DFT results

1. Al4SiSnTe2 (I-4), -1% equibiaxial strain in (001): hybrid DFT (HSE06) perpendicular strain ε_⊥ along the (001) normal 0.910 %
2. WV4 (I4/m), +1% biaxial strain in the (001) plane: DFT (r2SCAN) perpendicular strain ε_⊥ along the (001) normal -0.913 %
3. Ba2Br2MgS2 (I4/mmm), +1.2% equibiaxial strain in (001): hybrid DFT (HSE06) perpendicular strain ε_⊥ along the (001) normal -0.769 %
4. Ta2Nb5 (I4/mmm), +1% biaxial strain in the (001) plane: DFT (r2SCAN) perpendicular strain ε_⊥ along the (001) normal -1.050 %
5. UCo5Si3 (P4/mmm), +2.25% biaxial strain in the (001) plane: DFT (PBEsol) perpendicular strain ε_⊥ along the (001) normal -4.983 %
6. ScU3Cu8Si8 (I4mm), +4.5% biaxial strain in the (001) plane: DFT (PBEsol) perpendicular strain ε_⊥ along the (001) normal -5.240 %
7. Br2Cl4CsIrRb (I-4m2), +2.4% equibiaxial strain in (001): DFT (r2SCAN) perpendicular strain ε_⊥ along the (001) normal -2.959 %
8. GeMn8 (I4/mmm), -0.8% equibiaxial strain in (001): DFT (r2SCAN) perpendicular strain ε_⊥ along the (001) normal 1.028 %
9. Cu2CdO4 (I41/a), +1.5% biaxial strain in the (001) plane: hybrid DFT (HSE06) perpendicular strain ε_⊥ along the (001) normal -1.146 %
10. K2NiF4-type Ca2GeO4 (I4/mmm), +1.5% biaxial strain in the (001) plane: hybrid DFT (HSE06) perpendicular strain ε_⊥ along the (001) normal -1.015 %
11. Fe3Ta2Zr (P4/mmm), +1.2% equibiaxial strain in (001): DFT (PBEsol) perpendicular strain ε_⊥ along the (001) normal -1.286 %
12. Zr4TaN4 (I4/m), +2% biaxial strain in the (001) plane: DFT (r2SCAN) perpendicular strain ε_⊥ along the (001) normal -0.933 %
13. Al3FeSc4 (P4/mmm), +2.4% equibiaxial strain in (001): DFT (r2SCAN) perpendicular strain ε_⊥ along the (001) normal -3.223 %
14. Ba3Ga4Ge2 (C2/m), +1.5% biaxial strain in the (001) plane: DFT (r2SCAN) perpendicular strain ε_⊥ along the (001) normal -0.711 %
15. Ga5N4P (I-4m2), -0.5% biaxial strain in the (001) plane: DFT (r2SCAN) perpendicular strain ε_⊥ along the (001) normal 0.551 %
16. Ag3Cu4 (I4/mmm), -2% equibiaxial strain in (001): DFT (r2SCAN) perpendicular strain ε_⊥ along the (001) normal 3.702 %